Computed values

Slip by 1/2[11̄0] on the (111) plane in carbon in Fd3̄m, cubic (cut between bilayers, i.e. shuffle set) was studied in PBEsol on r2SCAN geometries (remark: not checked against measurements), where its γ_us (normal and lateral relaxation) equals 8932 mJ/m².
Slip by 1/2[1-11] on (110) in Mo in Im-3m (under 2% compressive biaxial strain in the plane) was studied in r²SCAN (remark: not checked against measurements), where its unstable stacking fault energy γ_usf with relaxation only normal to the slip plane equals 1481 mJ/m², its normalized displacement at the GSFE curve maximum, with atoms relaxed only normal to the fault plane equals 0.5 and its theoretical shear strength from the maximum slope of the γ-surface slip path, with relaxation only perpendicular to the slip plane equals 18.29 GPa.
Within LDA on r2SCAN geometries, slip by 1/2[11̄0] on the (111) plane in gallium arsenide in F4̄3m, cubic (cut between bilayers, i.e. shuffle set) (remark: not checked against measurements) is found to have a γ_us (normal and lateral relaxation) of 1098 mJ/m².
Slip by 1/2[1-10] on (111) in Si in Fd-3m (in the shuffle set, with 10×10²⁰ free holes per cm³) was studied in r²SCAN (remark: not checked against measurements), where its γ_us (normal and lateral relaxation) equals 1700 mJ/m² and its normalised shear displacement at the peak of the γ-line, relaxed laterally and along the normal equals 0.5.